Simulation summary

crystal & symmetry & method & volume [Å³ per atom] \\
\hline
ordered HgS$_{0.75}$Se$_{0.25}$ & P3m1, trigonal & Stillinger-Weber (force field) & 25.8 \\